methylated amorphous SiO2 with 2.8 × 10¹⁴ Si-CH3/cm² and 1.4 × 10¹⁴ OH/cm² (SiOCH model), reaction O-H* + Ru(tmm)(CO)3 → O-Ru(CO)3(tmm·H)* (Ru(tmm)(CO)3 = tricarbonyl(trimethylenemethane)ruthenium) at a full inhibitor layer of methanesulfonic acid (bound by MeSO3H + OH* → CH3SO3* + H2O; 0.7 per nm²), 1.45 nm² cell | ωB97M-V//r2SCAN+rVV10 (remark: not checked against measurements; one patch of a glass that a learned potential made; the slab may have a lower form) | apparent barrier (transition state vs. separated reactants): 2.10 eV | activation barrier from the adsorbed state: 2.62 eV | transition-state energy difference between the inhibited and uninhibited surfaces (inhibited − uninhibited, each at its best site): 1.47 eV | energy change of reaction from isolated reactants to adsorbed products: 0.81 eV